First-principles data

RhZn2Ge2 in C2/m; r2SCAN; nearest neighbours (Rh–Ge): 2.47 Å; nearest neighbours (Zn–Ge): 2.54 Å; nearest neighbours (Rh–Zn): 2.59 Å
LaMg9Ag3 in C2/m; r2SCAN; nearest neighbours (Ag–Ag): 2.80 Å; nearest neighbours (Mg–Ag): 2.80 Å; nearest neighbours (La–Mg): 3.51 Å